r2SCAN+rVV10 run on TiInCoS3 (space group P2_1/m, #11) finished: nearest neighbours (Co–S) = 2.23 Å, nearest neighbours (Ti–S) = 2.38 Å, nearest neighbours (In–S) = 2.86 Å